Crystal  Symmetry  Case  Theory  Remark  Result
MgPt5P  P4/mmm  Se substituting for P, 1 in 4  HISS  -  density of states within about 0.4 eV of the Fermi level 0.251 states/eV per atom
SrPt4ZnSb  P-1  -  r2SCAN+SOC  -  density of states within about 0.4 eV of the Fermi level 0.312 states/eV per atom
Ti<sub>8</sub>PdSi<sub>2</sub>Sb<sub>4</sub>  C2  Ar<sub>i</sub><sup>×</sup> center, 30-atom host supercell  HSE  -  density of states within about 0.4 eV of the Fermi level 0.535 states/eV per atom
Mo2Ru2CN  Pm  neutral N-on-Ru antisite (next to 2 C and 1 N), 36-atom cell  TM  -  density of states within about 0.4 eV of the Fermi level 0.621 states/eV per atom
BaMnIn<sub>3</sub>  Pm-3m  -  r2SCAN+rVV10  -  density of states within about 0.4 eV of the Fermi level 0.470 states/eV per atom; spin polarisation near the Fermi level 18.99 %; largest spin moment on one atom 2.678 μB
Y<sub>4</sub>SbAsSe<sub>2</sub>  P2/m  V<sub>Y</sub><sup>×</sup> center (next to 2 As, 1 Sb and 3 Se), 32-atom host supercell  r2SCAN+SOC  -  density of states within about 0.4 eV of the Fermi level 0.283 states/eV per atom
Ti6N  P-31m  neutral Ti vacancy, 28-atom cell  HSE  -  density of states within about 0.4 eV of the Fermi level 0.518 states/eV per atom
ScHf2TaC4  P2/m  neutral Sc-on-Ta antisite, 32-atom cell  r2SCAN+rVV10  -  density of states within about 0.4 eV of the Fermi level 0.208 states/eV per atom
ZrTa<sub>2</sub>N<sub>4</sub>  Cmcm  As<sub>N</sub> center (next to 4 Ta), 12.5% As-doped  r2SCAN+D3(BJ)  -  density of states within about 0.4 eV of the Fermi level 0.157 states/eV per atom
Zr<sub>2</sub>TiMnS<sub>6</sub>  R3  -  r²SCAN  doubtful  density of states within about 0.4 eV of the Fermi level 0.371 states/eV per atom; spin polarisation near the Fermi level -41.98 %; largest spin moment on one atom 4.080 μB
TaRh<sub>3</sub>  R-3m  -  r2SCAN+SOC  -  density of states within about 0.4 eV of the Fermi level 0.627 states/eV per atom
AgAu7CuSn2  Cm  -  r2SCAN+SOC  -  density of states within about 0.4 eV of the Fermi level 0.311 states/eV per atom
Pt<sub>2</sub>PdNi<sub>5</sub>  R3m  Ag<sub>Ni</sub> center (site 1 of 5), 20% Ag-doped  GGA-PBEsol  -  density of states within about 0.4 eV of the Fermi level 1.307 states/eV per atom; spin polarisation near the Fermi level -55.65 %; net spin moment of the cell 3.356 μB; largest spin moment on one atom 0.786 μB
Y<sub>8</sub>Si<sub>3</sub>Te<sub>3</sub>Se  R-3m  V<sub>Y</sub><sup>×</sup> center (6-fold site), 30-atom host supercell  r2SCAN+D3(BJ)-ATM  -  density of states within about 0.4 eV of the Fermi level 0.407 states/eV per atom
Ca<sub>3</sub>LaSn<sub>12</sub>  P4/mmm  La<sub>Ca</sub><sup>×</sup> center (site 1 of 2), 32-atom host supercell  r2SCAN+SOC  -  density of states within about 0.4 eV of the Fermi level 0.447 states/eV per atom
MoP<sub>2</sub>  Cmc2<sub>1</sub>  Sb<sub>Mo</sub> center, 1 in every 12 substituted  optB88-vdW  -  density of states within about 0.4 eV of the Fermi level 0.263 states/eV per atom
PdNb2Te6  -  Sn substituting for Nb in a sheet, 1 in 6  r2SCAN+SOC  -  density of states within about 0.4 eV of the Fermi level 0.351 states/eV per atom
α-Sr<sub>2</sub>VO<sub>4</sub>  I4/mmm  Mg<sub>V</sub> center, 1 in every 5 substituted  r²SCAN  -  density of states within about 0.4 eV of the Fermi level 0.188 states/eV per atom; spin polarisation near the Fermi level 89.94 %; net spin moment of the cell 2 μB; largest spin moment on one atom 0.437 μB
Ba<sub>4</sub>Ir<sub>2</sub>O<sub>9</sub>  P-3m1  Cl<sub>O</sub> center (5-fold site), 1 in every 18 substituted  HSE  -  density of states within about 0.4 eV of the Fermi level 0.069 states/eV per atom; spin polarisation near the Fermi level -81.91 %; net spin moment of the cell 7 μB; largest spin moment on one atom 0.994 μB
Co<sub>2</sub>LiGe  P4/mmm  -  HSEsol  -  density of states within about 0.4 eV of the Fermi level 0.277 states/eV per atom
Ta3Mn  Pm-3n  neutral Mn-on-Ta antisite, 32-atom cell  GGA-PBEsol  -  density of states within about 0.4 eV of the Fermi level 1.021 states/eV per atom
V3B2  P4/mbm  Er substituting for V (12-fold site), 1 in 18  GGA-PBEsol  -  density of states within about 0.4 eV of the Fermi level 0.608 states/eV per atom; spin polarisation near the Fermi level -20.34 %; net spin moment of the cell 2.973 μB; largest spin moment on one atom 2.720 μB
anti-CdI2-type Ta<sub>2</sub>C  -  Ir<sub>Ta</sub> center, 8.33% Ir-doped  HSE  -  density of states within about 0.4 eV of the Fermi level 0.258 states/eV per atom
Pd7GaAs2  I4/mmm  -  GGA-PBEsol  -  density of states within about 0.4 eV of the Fermi level 0.364 states/eV per atom